With r2SCAN meta-GGA, we obtain for an ordinary Ge–Ge bond carrying an added F atom near the GeO<sub>2</sub>/Ge(001) interface, with the GeO<sub>2</sub> nitrided (depth in Ge = 1.1 Å, relative to interface 2) (remark: one site in one model; shallow levels aren't counted; the passivant doesn't stay bonded at the defect) an equilibrium charge state at E<sub>F</sub> = E<sub>VBM</sub> of Ge of 1 e and a thermodynamically stable charge state for E<sub>F</sub> at the Ge CBM of -1 e.
Calculations on B substituting for the Ge atom at a dangling-bond site (three Ge back bonds) near the Al<sub>2</sub>O<sub>3</sub>/Ge(001) interface (0.5 Å inside the Ge from interface 2, where its bottom (001) surface meets Al<sub>2</sub>O<sub>3</sub>) with r2SCAN meta-GGA (remark: one site in one model; shallow levels aren't counted) yield an equilibrium charge state at E<sub>F</sub> = E<sub>VBM</sub> of Ge of 0.00 e and a thermodynamically stable charge state for E<sub>F</sub> at the Ge CBM of -1 e.
With HISS, we obtain for oxygen vacancy near the HfO<sub>2</sub>/Ge(001) interface (3.5 Å from the lower Ge(001) interface (interface 2) into the amorphous HfO<sub>2</sub>, bonded to 3 Hf atoms) (remark: one site in one model; shallow levels aren't counted; the defect moves or rebonds away from this site; a lower structure may be missing) an equilibrium charge state at E<sub>F</sub> = E<sub>VBM</sub> of Ge of 2 e and a thermodynamically stable charge state for E<sub>F</sub> at the Ge CBM of 0.00 e.
With HISS, we obtain for a missing Ge atom close to the SiO<sub>2</sub>/Ge(001) heterointerface (4.9 Å on the Ge side of interface 1, site bonded to 4 Ge atoms) (remark: one site in one model; shallow levels aren't counted) an equilibrium charge state at E<sub>F</sub> = E<sub>VBM</sub> of Ge of 0.00 e and a thermodynamically stable charge state for E<sub>F</sub> at the Ge CBM of -3 e.